DFT results

[scalar-relativistic LDA] pair of neutral I and Tl atoms in vacuum, lowest electronic state found, relative to the separated-atom limit (remark: not checked against measurements): pair interaction energy at an interatomic distance of 0.9 Å = 578.9 eV, pair interaction energy at an interatomic distance of 1 Å = 366.3 eV, pair interaction energy at an interatomic distance of 1.1 Å = 233.7 eV
[scalar-relativistic r2SCAN] an isolated pair of neutral Y and Hf atoms, lowest electronic state found, relative to the separate atoms (remark: not checked against measurements; lacks spin-orbit coupling, which matters here): pair interaction energy at an interatomic distance of 1.8 Å = 4.954 eV, pair interaction energy at an interatomic distance of 2 Å = 0.775 eV, pair interaction energy at an interatomic distance of 2.2 Å = -0.897 eV, pair interaction energy at an interatomic distance of 2.4 Å = -1.419 eV
[scalar-relativistic Hartree-Fock] pair of neutral He and Ba atoms in vacuum, lowest electronic state found, relative to the separated-atom limit (remark: not checked against measurements): pair interaction energy at an interatomic distance of 1.4 Å = 9.440 eV, pair interaction energy at an interatomic distance of 1.5 Å = 6.882 eV, pair interaction energy at an interatomic distance of 1.6 Å = 5.005 eV, pair interaction energy at an interatomic distance of 1.8 Å = 2.660 eV, pair interaction energy at an interatomic distance of 2 Å = 1.470 eV, pair interaction energy at an interatomic distance of 2.2 Å = 0.882 eV
[scalar-relativistic r2SCAN] pair of neutral Zr and Rh atoms in vacuum, lowest electronic state found, relative to the separated-atom limit (remark: not checked against measurements; r2SCAN's free Zr atom has a configuration that isn't the lowest in CCSD(T)): pair interaction energy at an interatomic distance of 1.6 Å = 2.736 eV, pair interaction energy at an interatomic distance of 1.8 Å = -3.188 eV, pair interaction energy at an interatomic distance of 2 Å = -4.816 eV
[scalar-relativistic CCSD(T)] pair of neutral Be and Sr atoms in vacuum, lowest electronic state found, relative to the separated-atom limit (remark: not checked against measurements): pair interaction energy at an interatomic distance of 0.1 Å = 10497.7 eV, pair interaction energy at an interatomic distance of 0.125 Å = 7257.7 eV, pair interaction energy at an interatomic distance of 0.15 Å = 5244.7 eV, pair interaction energy at an interatomic distance of 0.2 Å = 3028.8 eV, pair interaction energy at an interatomic distance of 0.25 Å = 1948.6 eV, pair interaction energy at an interatomic distance of 0.3 Å = 1349.7 eV
[scalar-relativistic CCSD(T)] pair of neutral S and Ge atoms in vacuum, lowest electronic state found, relative to the separated-atom limit (remark: not checked against measurements): pair interaction energy at an interatomic distance of 0.5 Å = 1013.2 eV, pair interaction energy at an interatomic distance of 0.6 Å = 560.2 eV, pair interaction energy at an interatomic distance of 0.7 Å = 316.8 eV, pair interaction energy at an interatomic distance of 0.8 Å = 190.6 eV, pair interaction energy at an interatomic distance of 0.9 Å = 120.6 eV, pair interaction energy at an interatomic distance of 1 Å = 78.12 eV
[scalar-relativistic ωB97M-V] pair of neutral Zn and Te atoms in vacuum, lowest electronic state found, relative to the separated-atom limit (remark: not checked against measurements): pair interaction energy at an interatomic distance of 2.2 Å = -0.530 eV, pair interaction energy at an interatomic distance of 2.4 Å = -0.691 eV
[scalar-relativistic ωB97M-V] an isolated pair of neutral S and Ar atoms, lowest electronic state found, relative to the separate atoms (remark: not checked against measurements): pair interaction energy at an interatomic distance of 2.8 Å = 0.162 eV, pair interaction energy at an interatomic distance of 3 Å = 0.059 eV, pair interaction energy at an interatomic distance of 3.25 Å = 0.005 eV
[scalar-relativistic LDA] an isolated pair of neutral H and Sr atoms, lowest electronic state found, relative to the separate atoms (remark: not checked against measurements): pair interaction energy at an interatomic distance of 1.2 Å = 4.530 eV, pair interaction energy at an interatomic distance of 1.3 Å = 2.522 eV, pair interaction energy at an interatomic distance of 1.4 Å = 1.061 eV, pair interaction energy at an interatomic distance of 1.5 Å = 0.001 eV, pair interaction energy at an interatomic distance of 1.6 Å = -0.756 eV
[scalar-relativistic LDA] an isolated pair of neutral N and Ca atoms, lowest electronic state found, relative to the separate atoms (remark: not checked against measurements; the basis may hold a barely bound electron too tightly): pair interaction energy at an interatomic distance of 0.5 Å = 378.2 eV
[scalar-relativistic LDA] pair of neutral Al and Ga atoms in vacuum, lowest electronic state found, relative to the separated-atom limit (remark: not checked against measurements): pair interaction energy at an interatomic distance of 1.8 Å = 0.709 eV, pair interaction energy at an interatomic distance of 2 Å = -1.077 eV, pair interaction energy at an interatomic distance of 2.2 Å = -1.798 eV
[scalar-relativistic CCSD(T)] an isolated pair of neutral Al and Xe atoms, lowest electronic state found, relative to the separate atoms (remark: not checked against measurements): pair interaction energy at an interatomic distance of 0.4 Å = 2443.6 eV, pair interaction energy at an interatomic distance of 0.45 Å = 1774.8 eV, pair interaction energy at an interatomic distance of 0.8 Å = 305.2 eV, pair interaction energy at an interatomic distance of 0.9 Å = 198.0 eV, pair interaction energy at an interatomic distance of 1 Å = 134.3 eV, pair interaction energy at an interatomic distance of 1.1 Å = 94.54 eV